DFT results

According to PBE+D3, F4 O2 P2 (space group Cm) has a D_calc of 2.12 g/cm³.